DFT results

L12 PtCu$_3$, +3% uniaxial strain along [110], other dimensions held | MEAM (force field) | energy relative to the unstrained structure 7.610 meV/atom | uniaxial tensile stress (negative in compression) 6.057 GPa